Calculated properties

At the GGA-PBEsol level, NiPtTiZn [I4̄m2, #119] shows an average DOS within approximately ±0.2 eV of the Fermi level of 0.655 states/eV per atom and a mean magnitude of the group velocity on the Fermi surface of 1.546 10⁵ m/s.